{"compound": "cubic Ni3 Si1", "space_group": "Pm-3m", "system": "neutral Si-on-Ni antisite (Si_{Ni}), simulation box of 32 atoms", "method": "PBEsol", "density of states within about 0.4 eV of the Fermi energy [states/eV per atom]": 0.501}
{"compound": "orthorhombic Co1 Fe1 Ni1 Pt1", "space_group": "Pmmm", "system": "Co-site Cu (Cu_{Co}), 25% Cu substitution", "method": "PBEsol", "density of states within about 0.4 eV of the Fermi energy [states/eV per atom]": 0.815, "spin polarization around the Fermi energy [%]": -41.84, "net spin magnetic moment per cell [μ_B]": 20.68, "largest atomic spin magnetic moment [μ_B]": 2.882}
{"compound": "rhombohedral C1 N1 Ti1 Zr1", "space_group": "R3m", "system": "Ti-site Sn (Sn_{Ti}), 25% Sn substitution", "method": "PBEsol", "density of states within about 0.4 eV of the Fermi energy [states/eV per atom]": 0.314}
{"compound": "monoclinic Ge1 Ni4 Si3", "space_group": "Pm", "system": "Ni-site Mn (Mn_{Ni}) (site 3 of 4), substituted fraction x = 1/16", "method": "PBEsol", "density of states within about 0.4 eV of the Fermi energy [states/eV per atom]": 0.317, "spin polarization around the Fermi energy [%]": -4.59, "net spin magnetic moment per cell [μ_B]": 0.666, "largest atomic spin magnetic moment [μ_B]": 0.651}
{"compound": "Li2CaAg3", "space_group": "P-3m1", "method": "PBE", "density of states within about 0.4 eV of the Fermi energy [states/eV per atom]": 0.378, "highest Γ-point phonon frequency of the simulation cell [cm⁻¹]": 328.8}
{"compound": "orthorhombic Mo1 O4 Si1", "space_group": "Cmmm", "method": "PBE", "remark": "doubtful: the cell's symmetry or starting geometry may have kept it from a lower structure", "density of states within about 0.4 eV of the Fermi energy [states/eV per atom]": 0.339}
{"compound": "C15 CaPd2", "space_group": "Fd-3m", "system": "neutral Ca vacancy (V_{Ca}), simulation box of 24 atoms", "method": "PBE", "density of states within about 0.4 eV of the Fermi energy [states/eV per atom]": 0.484}
{"compound": "tetragonal Hf2 O9 Sr3 Ta1", "space_group": "P4/mmm", "method": "r2SCAN", "remark": "doubtful: the average over energy may be far from the value at the Fermi level itself, and can even change the other way", "density of states within about 0.4 eV of the Fermi energy [states/eV per atom]": 0.143}
{"compound": "monoclinic S5 Te3 V2 W2", "space_group": "Cm", "system": "neutral vanadium vacancy (Vac_{V}) (site 2 of 2), simulation box of 24 atoms", "method": "r2SCAN", "density of states within about 0.4 eV of the Fermi energy [states/eV per atom]": 0.459}
{"compound": "matlockite-type SmOCl", "method": "PBEsol", "remark": "doubtful", "density of states within about 0.4 eV of the Fermi energy [states/eV per atom]": 2.030, "spin polarization around the Fermi energy [%]": 100}
{"compound": "B2 ScCu", "system": "Sc-site W (W_{Sc}), substituted fraction x = 1/16", "method": "r2SCAN", "density of states within about 0.4 eV of the Fermi energy [states/eV per atom]": 0.734}
{"compound": "trigonal Cu2 Se1 Te1", "space_group": "P3m1", "system": "Se-site Cl (Cl_{Se}) (site 3 of 3), 11.1% Cl substitution", "method": "LDA", "density of states within about 0.4 eV of the Fermi energy [states/eV per atom]": 0.386}
{"compound": "CaZn3Cu2", "space_group": "P6/mmm", "method": "PBEsol", "density of states within about 0.4 eV of the Fermi energy [states/eV per atom]": 0.436}
{"compound": "trigonal C1 Hf2 N5 Zr4", "space_group": "P3m1", "system": "neutral C-on-N antisite (C_{N}) (site 2 of 5), simulation box of 36 atoms", "method": "PBEsol", "density of states within about 0.4 eV of the Fermi energy [states/eV per atom]": 0.277}
{"compound": "LiRhF6", "space_group": "R-3", "system": "Mo substituting for Rh, 1 in 4", "method": "PBE", "remark": "doubtful", "density of states within about 0.4 eV of the Fermi energy [states/eV per atom]": 0.524, "spin polarization around the Fermi energy [%]": -62.44}
{"compound": "tetragonal Ba1 Fe2 O6 Pb1", "space_group": "P4/mmm", "system": "O-site F (F_{O}) (6-fold site), 16.7% F substitution", "method": "PBE+U", "density of states within about 0.4 eV of the Fermi energy [states/eV per atom]": 0.167, "spin polarization around the Fermi energy [%]": 68.06, "net spin magnetic moment per cell [μ_B]": 9.012, "largest atomic spin magnetic moment [μ_B]": 4.010}